Computed values

Within DFT-PBEsol, Mn$_{2}$Fe$_{2}$Co (I4/mmm) is found to have a DOS within ~0.4 eV of E$_{F}$ of 1.197 states/eV per atom, an electron spin polarization in an energy window around E$_{F}$ of 17.92 % and a maximum spin magnetic moment on a single atom of 2.546 μ_B.

The Cr$_{\mathrm{In}}$ defect in Pd$_{3}$In (Pm$\bar{3}$m) (1/8 substitution) was studied in DFT-PBEsol, where its DOS within ~0.4 eV of E$_{F}$ equals 0.791 states/eV per atom, its electron spin polarization in an energy window around E$_{F}$ equals 12.81 % and its maximum spin magnetic moment on a single atom equals 2.634 μ_B.

Within DFT-r2SCAN, a neutral Mn interstitial in MnGaGe (I4/mmm) (30-atom cell) is found to have a DOS within ~0.4 eV of E$_{F}$ of 0.440 states/eV per atom, an electron spin polarization in an energy window around E$_{F}$ of -7.43 %, a cell spin magnetic moment of 32.75 μ_B and a maximum spin magnetic moment on a single atom of 3.219 μ_B.

Within DFT-PBEsol, the V$_{\mathrm{Co}}^{×}$ defect in Ti$_{5}$Mn$_{4}$Co (P4/mmm) (cell size N$_{atoms}$ = 40) (remark: doubtful: two programs disagree under PBEsol) is found to have a DOS within ~0.4 eV of E$_{F}$ of 1.072 states/eV per atom, a cell spin magnetic moment of 7.164 μ_B and a maximum spin magnetic moment on a single atom of 0.945 μ_B.